First-principles data

[HISS] Cu2 Sb1 Sn1 (R3m, rhombohedral): density of electronic states g(E) within roughly 0.2 eV on either side of the Fermi level = 0.331 states/eV per atom, mean Fermi velocity ⟨vF⟩ = 10.99 10⁵ m/s